First-principles data

| Formula | Symmetry | Theory | Lowest optical phonon at the zone centre (negative if imaginary) [cm⁻¹] |
|---|---|---|---|
| elemental nitrogen | No. 2 | HSE06+D3 | 57.93 |